First-principles data

[r²SCAN] polar orthorhombic hafnium dioxide (Pca2_1), La–vacancy complex (La(Hf)–V(O)), global-minimum configuration found for each charge state (remark: not checked against measurements): (0/-) level relative to the valence band maximum = 3.86 eV, pressure coefficient of ε(0/-1) − EV = 7 meV/GPa, d(EC − ET)/dp, 0/-1 level = 4 meV/GPa
[LDA] wurtzite Al0.75Sc0.25N with Hf on 6.25% of the cation sites and compensating vacancies on 2.08% of the cation sites, (0001) film at +1% biaxial strain, one quasi-random Al32Sc12Hf3N48 cell, uniform polarization reversal through the layered hexagonal structure (remark: not checked against measurements): polarisation switching barrier = 102.6 meV per formula unit, energy of the polarization-reversed state with respect to the starting state, for a fixed dopant arrangement = 8.7 meV per formula unit, half the switched polarization along c = 91.0 μC/cm2
[r2SCAN ΔSCF] 4H-SiC (P63mc), Mg on Si's site next to interstitial O, 4H polytype, charge 0, on the C site with 4 Si at 1.88 to 1.90 Å and the Si site with 4 C at 1.88 to 1.89 Å, atom: O with 1 C at 1.32 Å, 1 Si at 1.67 Å and 1 Mg at 1.97 Å, part of the defect (remark: such values missed their lab check; less sure, as charge may have moved towards the hole): O 1s BE shift referenced to the oxygen-on-carbon defect with charge +2 = -1.13 eV, final-state contribution to the O 1s core-level shift relative to O on the C site in charge state +2 = 0.52 eV
[rev-vdW-DF2] SiH2Cl_ad on the Si termination of tetragonal WSi2(112) already bearing F adatoms at an areal density of 14.5 nm⁻², 1.24 nm² surface supercell (remark: the surface itself rearranges; the layer rearranges into a lower form than its reference; the layer has a lower arrangement that the search missed; may include a further rebuilding of the surface): shortest Si_ads–Si_surf distance = 2.44 Å, maximum Si-H bond length within the adsorbate = 1.49 Å, d(Si–Cl) in the adsorbate = 2.06 Å
[PBEsol on HSE06 geometries] HfZrO4 (Pc), C on O's site next to Ga on Hf's site, polar orthorhombic phase, Hf and Zr in alternate (001) planes, charge 0, spin 1/2, on the O site with 2 Hf and 1 Zr at a mean 2.11 Å, about C1 symmetry, nucleus: Zr with 7 O at 2.08 to 2.24 Å, 3.1 Å from the atom with the most spin (remark: this charge is never the stable one; the isotropic part lacks core polarization): anisotropic component (A∥ − A_iso)/2 of the ⁹¹Zr hyperfine tensor = -2.14 MHz
[r2SCAN on HSE06 geometries] disilicon dinitride oxide (Cmc2_1), P–P complex (P(Si)–P(Si)), charge +1, spin 1/2, about C1 symmetry, nucleus: Si with 1 O at 1.61 Å and 3 N at 1.71 to 1.75 Å, 3.01 Å from the atom with the most spin (remark: this charge is never the stable one; the isotropic part lacks core polarization): ²⁹Si isotropic hf coupling (Axx + Ayy + Azz)/3 = -16.9 MHz, ²⁹Si dipolar hyperfine coupling T (A∥ = a_iso + 2T) = -1.66 MHz
[transition-state theory on RPBE//r2SCAN+rVV10] Si0.5Ge0.5(100)-(2×1), with one F on each dimer atom, etch step F2(g) → F (on a further Ge) + F (on its neighbour Si and the site's own Ge), with the surface's Si-Ge (the named bond) parted (the first reaction of F2 near the Ge-Si back bond of (*Si)2(*SiF)GeF), near the site: one Si atom starts bonded to Si at 2.35, Ge at 2.39, Ge at 2.40, Ge at 2.40 Å, 1.22 nm² cell (remark: r2SCAN+rVV10 missed its lab check on barriers; another bond may react more easily; one random arrangement of the alloy): log10 of the gas-surface reaction rate per open site in s⁻¹ at 1 Torr and 25 °C, gas phase as the initial state = -2.1, log10 of the gas-surface reaction rate per open site in s⁻¹ at 1 Torr and 250 °C, gas phase as the initial state = 0.2, log10 of the gas-surface reaction rate per open site in s⁻¹ at 1 Torr and 600 °C, gas phase as the initial state = 1.5
[dielectric-dependent range-separated hybrid r2SCAN] P_N substitutional defect in freestanding single-layer β-ZrNCl (remark: a further charge may be stable): highest accessible stable charge state q = 2 e, smallest stable q (signed) = 0.00 e